crystal	space group	system	measured	method	result
LaRuRh	Imma	-	-	PET-OMat-S (machine-learned potential)	average volume per atom 19.1 Å3/atom
Nb$_{2}$TaN$_{3}$	P4/mmm, #123	-	-	DFT-PBEsol	DOS near E$_{F}$ (about ±0.2 eV) 0.778 states/eV per atom
AlCuAg$_{2}$	Imm2, #44	lattice fixed to that of Ag$_{2}$CuIn	-	DFT-r2SCAN	DOS near E$_{F}$ (about ±0.2 eV) 0.297 states/eV per atom; Fermi velocity averaged over the Fermi surface 11.88 10⁵ m/s; direction-averaged ω$_{p}$ 8.548 eV; directionally averaged resistivity–mean free path product 8.547 10⁻¹⁶ Ω m²
Zn$_{2}$AuAgZr$_{2}$	Amm2, #38	-	-	SevenNet-0 (machine-learned potential)	highest phonon frequency at q = 0 for the cell used in the calculation 191.2 1/cm; E$_{mix}$ (ref. ZrAgZn and ZrAuZn, both P$\bar{6}$m2) -16.78 meV atom⁻¹
monoclinic gallium(III) sulfide	-	(001) plane strained biaxially by +1.2%	unstrained Ga2S3 (γ, F-43m): static permittivity = 7.5 (298 K, infrared reflectivity)	DFT-r2SCAN	static k value 9.3
Li2BeSnTe4	I-4	-	-	DFT-r2SCAN	calculated bandgap energy 1.32 eV
Sc2AgGa3	Pmm2	-	-	DFT-PBEsol	average volume per atom 17.5 Å3/atom
quartz (silica)	P3$_{2}$21, #154	-	thermal conductivity = 7.6 W/(m K) (quartz, 293 K), thermal conductivity = 6.5 W/(m K) (α-quartz, single crystal, in the basal plane), thermal conductivity = 10.4 W/(m K) (low quartz, single crystal, along c, 298 K)	DFT-PBEsol	min. optical phonon freq. at Γ (imag. as negative) 119.5 1/cm; direction-averaged lattice contribution to the thermal conductivity at 300 K 5.184 W/m·K; in-plane (⊥ c) lattice thermal conductivity at 300 K 4.067 W/m·K; c-axis lattice thermal conductivity at 300 K 7.416 W/m·K; average κ$_{L}$ at 300 K (isotopically pure) 5.194 W/m·K
LiSrSi	P6$_{3}$/mmc, #194	-	-	PET-OMat-S (machine-learned potential)	min. optical phonon freq. at Γ (imag. as negative) 92.64 1/cm
PtZrS$_{3}$Te	P3m1, #156	-	-	DFT (LDA)	min. optical phonon freq. at Γ (imag. as negative) 39.18 1/cm
MoWN4	Pmm2	-	-	PET-OMat-S+D3(BJ) (machine-learned potential)	average volume per atom 9.5 Å3/atom
SnPb$_{2}$S$_{2}$Te	P$\bar{3}$m1, #164	-	-	PET-OMAD-S (machine-learned potential)	min. optical phonon freq. at Γ (imag. as negative) 21.23 1/cm
CoAsO4	C2/m	-	-	DFT-r2SCAN	calculated E$_{g}$ (direct) 1.985 eV
Sb$_{2}$Se$_{2}$ICl	C2/m, #12	-	-	DFT (LDA)	formation energy per atom -0.60 eV/atom
HgLiCsTe$_{2}$	I$\bar{4}$m2, #119	-	-	mTASK	CBM effective mass 0.25 m₀
Mo$_{5}$Ta	P2/m, #10	-	-	HSE03	calculated bandgap energy 0.00 eV